Compound	Symmetry	Case	Functional	Remark	²⁷Al C$_{Q}$ [MHz]	Atomic spin population (Voronoi partitioning) [electrons]
alpha-Al$_{2}$O$_{3}$	R-3c	$\mathrm{V_{O}}$ center, charge -1, spin 1/2, about C1 symmetry, nucleus: Al with 5 O at 1.83 to 2.05 Å, 3.61 Å from the atom with the most spin	r2SCAN on HSE06 geometries	this charge is never the stable one	-9.35	0.215
wurtzite AlN	-	$\mathrm{C_{Al}}$ center, charge 0, spin 1/2, about Cs symmetry, nucleus: Al with 4 N at 1.87 to 1.94 Å, 2.62 Å from the atom with the most spin, mean of 2 alike	r2SCAN on HSE06 geometries	-	3.73	0.026